First-principles data

With r2SCAN meta-GGA, we obtain for In₄Te₃S (Fmm2, no. 42) (remark: doubtful: the cell and its end members may not have kept one structure) an excess enthalpy over a mechanical mixture of I4/mcm InTe and I4/mcm InS of 17.58 meV atom⁻¹.